{"compound": "URh₂Pb₂", "space_group": "No. 139", "method": "HSE06", "total magnetic moment per atom [μ_B/atom]": 0.00}
{"compound": "UFeGa", "space_group": "P-62m", "method": "PBEsol+SOC", "total magnetic moment per atom [μ_B/atom]": 0.12}
{"compound": "dimanganese nitride", "space_group": "No. 58", "system": "+2% biaxial strain parallel to (001), zero out-of-plane strain", "method": "HSE06", "total magnetic moment per atom [μ_B/atom]": 2.22}
{"compound": "FePbGe", "space_group": "No. 132", "method": "rSCAN", "total magnetic moment per atom [μ_B/atom]": 0.87}
{"compound": "Mn₃CoNi₄", "space_group": "No. 123", "system": "(001) biaxial strain, ε = +3%", "method": "r2SCAN", "total magnetic moment per atom [μ_B/atom]": 1.93}
{"compound": "Co₃Mo", "space_group": "No. 194", "system": "in the unit cell of Co₃Ni", "method": "PBEsol", "total magnetic moment per atom [μ_B/atom]": 0.09}
{"compound": "YbMn₂Pb₂", "space_group": "No. 139", "method": "PBEsol+SOC", "remark": "not the ground state; 4f moments left out", "total magnetic moment per atom [μ_B/atom]": 1.05}
{"compound": "Ca2RuCu3O6", "space_group": "C2/m", "method": "HSE06", "total magnetic moment per atom [μ_B/atom]": 0.25}